{"formula": "gas-phase dissociative ionization e⁻ + Ta(OEt)5 → Ta(OEt)4⁺ + OEt + 2 e⁻", "xc": "ωB97M-V//ωB97X-D3(BJ)", "remark": "not checked against measurements; a structure keeps a stray imaginary mode", "thermochemical threshold at 0 K [eV]": 8.75}
{"formula": "reaction 2 Ni(CH2CHCH2)Cp(g) + SiH2Cl2(g) → Ni2Si(s) + 2 CpH(g) + 2 CH2CCH2(g) + 2 HCl(g)", "xc": "optB88-vdW//rev-vdW-DF2", "remark": "this method missed its lab check, putting depositions too far uphill", "ΔEel for the reaction [eV]": 1.69, "reaction free energy at 200 °C with each gas at 1 bar [eV]": -0.66, "reaction free energy at 300 °C with each gas at 1 bar [eV]": -1.11, "reaction free energy at 400 °C with each gas at 1 bar [eV]": -1.55}
{"formula": "MgO (magnesium oxide)", "sg": "Fm-3m", "case": "In_Mg center, charge +1, no free-carrier scattering, 1e20 defects/cm³", "xc": "r²SCAN + T-matrix and Boltzmann transport", "remark": "this method missed its lab check on dopants that give free carriers; the defect's scattering is probably a little low", "decrease in the lattice contribution to the thermal conductivity at room temperature [%]": 25, "added lattice thermal resistivity Δ(1/κL) at room temperature [m K/kW]": 6.1}
{"formula": "fluorinated rutile SnO2 (110) facet with 9.3 × 10¹⁴ F atoms/cm²", "case": "reaction Sn* + 4 F* + 4 HCl(g) → Sn vacancy + SnCl4(g) + 4 HF(g) at a top Sn atom (originally bonded to 5 O and 1 F), 1.29 nm² cell", "xc": "HSE06-D3(BJ)//r²SCAN+rVV10", "remark": "r2SCAN+rVV10 missed its lab check on which materials etch; sensitive to the slab's thickness; the last uptake includes an O atom's return to its site", "overall reaction energy per atom removed [eV]": 3.90}
{"formula": "gaseous CoS⁺", "case": "quintet, cation of: cobalt monosulfide", "xc": "r²SCAN-D4//ωB97X-D3(BJ)", "remark": "the triplet is spin-contaminated, so the true gap may differ much", "electronic energy difference (triplet minus quintet) [eV]": 0.50}
{"formula": "La on Hf's site in a stack of amorphous HfO2 between Ru(0001) electrodes", "case": "2.6 Å from the electrode's outer plane at interface 1, at a site bonded to 5 O + 3 Ru, 10.5×10¹³ per cm²", "xc": "GGA-PBEsol", "remark": "one site in one model", "Bader electrons gained by the electrode from the defect": -0.32, "charge state of the La atom by Bader charge partitioning [e]": 1.92}
{"formula": "CHF2CFCH2F + F⁺ + 2e⁻ channel in the electron ionization of gas-phase CHF2CF2CH2F", "case": "parent molecule: 1,1,2,2,3-pentafluoropropane", "xc": "B2GP-PLYP-D3(BJ)//ωB97X-D3(BJ)", "remark": "this method's mean absolute error is over its lab check's limit", "thermochemical threshold at 0 K [eV]": 22.30}
{"formula": "SiBrI* → SiI* + Br* on the Si-terminated NbSi2(10-12) surface", "xc": "harmonic transition-state theory on rev-vdW-DF2", "remark": "this method missed its lab check on barriers", "log10 of the forward rate coefficient in s⁻¹ at 200 °C": 10.8, "log10 of the forward rate coefficient in s⁻¹ at 300 °C": 11.0, "log10 of the forward rate coefficient in s⁻¹ at 400 °C": 11.2}
{"formula": "amorphous indium gallium zinc oxide with an atomic ratio of In:Ga:Zn = 1:3:2", "case": "O atom (bonded to 2 Ga and 1 Zn; 2.78 Å from the defect) at an O vacancy (charge 0; the missing O was bonded to 3 Ga; nearest metals Ga at 1.4 Å, Ga at 1.6 Å, Ga at 3.3 Å, Zn at 3.3 Å and Zn at 3.3 Å)", "xc": "r²SCAN", "remark": "not checked against measurements; a learned potential made the glass; with the core hole its sign may differ", "O 1s binding energy shift in the initial-state approximation, relative to the O mean in the pristine film [eV]": -0.27, "defect-induced initial-state shift in the O 1s binding energy of the same atom [eV]": -0.22}
{"formula": "clean GaAs(110) slab", "case": "surface As atom (bonded to 3 Ga, and to Mo of the adsorbate; 0.3 Å below the adsorbate-free surface's top heavy atom) beside the adsorbed product of the step MoO2Cl2 → MoO2Cl* + Cl*, coverage 0.74 per nm²", "xc": "HSE06 ΔSCF on r²SCAN+rVV10 geometries", "remark": "its lab check passed, but had no case like this; the product may have lower forms", "As 3d5/2 binding energy shift relative to the substrate peak [eV]": 0.62}
{"formula": "clean Mo(110)", "case": "Mo(CO)6 adsorbed on a full inhibitor layer of trimethoxy(phenyl)silane (bound by SiPh(OMe)3 → SiC9H13O3* + ½ H2; 1.3 per nm²), 1.54 nm² cell", "xc": "optB88-vdW//r²SCAN+rVV10", "remark": "not checked against measurements", "E_ads of the molecule (negative = bound) [eV]": -0.87}
{"formula": "monoclinic hafnium oxide", "case": "Ni_Hf center, net spin 2 μB at charge 0 and 1 μB at charge -1", "xc": "HISS", "remark": "the spin is unsure; this method missed its lab check", "ε(0/−1) − Ev [eV]": 1.60, "Ec − ε(0/−1) [eV]": 4.97}
{"formula": "monoclinic HfO2(001) on amorphous SiO2", "case": "O atom (bonded to 1 Si at 1.61 Å and 2 Hf at 2.20 to 2.34 Å; 4.7 Å from the defect's centre; 0.2 Å into the monoclinic HfO2 from the interface) at an O vacancy with 2 La in place of 2 Hf beside it (charge -2; 1.0 Å into the monoclinic HfO2 from the interface) in a stack", "xc": "PBEsol ΔSCF on HSE06 geometries", "remark": "atoms' shifts narrowly missed their lab check; one small model of the interface; includes a wider rearrangement of the stack", "O 1s CLS vs. the average BE in the defect-free m-HfO2 interior [eV]": 0.09, "O 1s core-level shift in the initial-state approximation, referenced to the average over interior sites of defect-free m-HfO2 [eV]": -0.58, "core-hole screening contribution to the O 1s binding energy shift, referenced to the average over interior sites of defect-free m-HfO2 [eV]": 0.67}
{"formula": "elementary step AlH(CH3)2* + Ti(CH3)Cl3* → AlH(CH3)2Cl* + Ti(CH3)Cl2* on the Al-terminated (110) surface of γ-TiAl", "xc": "harmonic transition-state theory on r²SCAN+rVV10//rev-vdW-DF2", "remark": "the same calculation in rev-vdW-DF2 missed its lab check on barriers; a bond is so stretched that an adsorbate may be little more than its pieces; the energy of spin polarization is rev-vdW-DF2's; the slab's lower magnetic state isn't used", "300 °C reverse rate constant per site at unit coverages, log10(k/s⁻¹)": 5.7}
{"formula": "an α-In2Se3-type monolayer of Ga2Se3", "case": "at -2% biaxial strain, in a form that is polar, but stacked as AbBaC, on the polar form's lattice", "xc": "DFT-LDA", "remark": "not checked against measurements; the gap closes away from the polar form, so it's sensitive to the k-mesh", "relative energy with respect to the polar structure [meV per 5-atom cell]": 18.69}
{"formula": "clean (110)-oriented AlAs surface", "case": "reaction In(CH3)3(g) → In(CH3)2* + CH3* (dissociative adsorption; In(CH3)2 goes to the As atom and CH3 to the Al atom) at two bonded surface atoms (bare Al and bare As), 1.36 nm² cell", "xc": "HSE06-D3(BJ)//r²SCAN+rVV10", "remark": "not checked against measurements", "ΔE_rxn from the separated reactants to the product [eV]": -2.32}
{"formula": "single Y atom inserted into an amorphous SiCN:H network with 39 at.% H", "case": "charge +3, Fermi level at mid-gap, mean over cells' lowest sites", "xc": "r²SCAN+rVV10 on r²SCAN geometries", "remark": "not checked against measurements; the glass is a bond-switching model; the glass settled further in some cells", "formation energy in the Y-rich limit (bulk Y reference) [eV]": 2.48, "insertion energy relative to an isolated Y atom [eV]": -1.86}
{"formula": "Cu(CF3C(O)CC(CF3)O)(hfac) adsorbed on Al-terminated θ-CuAl2(001)", "case": "hfac: hexafluoroacetylacetonate", "xc": "r²SCAN+rVV10//rev-vdW-DF2", "remark": "the same calculation in rev-vdW-DF2 missed its lab check", "formation energy w.r.t. Cu(s) + H2O(g) + CH4(g) + HF(g) + H2(g) [eV]": 16.37}
{"formula": "TiN(111), with a full layer of NH in the places of the next N", "case": "reaction N-TiCl3* + NH3 → N-TiCl2(NH2)* + HCl (co-reactant's ligand exchange; following N-H* + TiCl4 → N-TiCl3* + HCl; the grafted Ti is bonded to one N and two NH of the surface), 0.93 nm² cell", "xc": "r²SCAN+rVV10", "zero-point vibrational contribution to the activation energy out of the adsorbed precursor state [eV]": -0.15, "zero-point vibrational energy (ZPVE) correction to the TS energy, relative to the separated reactants [eV]": -0.08, "ΔZPE_ads before reaction [eV]": 0.07, "ΔZPE of reaction (separated reactants → separated products) [eV]": -0.09}
{"formula": "cyclo[CH(SiH2)CHCHCHCH] adsorbed on Co/Si-terminated CoSi(100)", "xc": "RPBE//rev-vdW-DF2", "remark": "the same calculation in rev-vdW-DF2 missed its lab check", "formation energy relative to SiH4(g), CH4(g) and H2(g) [eV]": 5.62}
{"formula": "aqueous [SbCl2(OH)3]²⁻", "case": "roughly square pyramidal, singlet", "xc": "B3LYP-D4/C-PCM with no outer waters", "highest harmonic vibrational frequency [1/cm]": 3734}
{"formula": "AlH2F(a) → AlH2(a) + F(a) on RhAl(110)-Al/Rh", "xc": "RPBE//rev-vdW-DF2", "remark": "the saddle has no imaginary mode on a rigid slab", "ETS − EIS, with the adsorbed reactant as initial state [eV]": 1.55, "ETS relative to the gas-phase reactant [eV]": -1.03}
{"formula": "niobium substituting for molybdenum next to one hydrogen adatom in free-standing monolayer 2H-MoSe2", "xc": "r²SCAN+rVV10", "charge state with the lowest formation energy at midgap EF [e]": 0.00}
{"formula": "NiSi2", "sg": "Fm-3m", "case": "Ti on Si's site", "xc": "r²SCAN", "remark": "not checked against measurements; the real crystal may never be dilute in its defects", "relative formation energy of Ti (most stable site = 0) under extreme Ni-rich conditions, at which a native defect forms at no energy cost [eV]": 0.00, "relative formation energy of Ti (most stable site = 0) under extreme Si-rich conditions, at which a native defect forms at no energy cost [eV]": 0.55, "relative formation energy of Ti (most stable site = 0) at chemical potentials midway between the two limits [eV]": 0.10}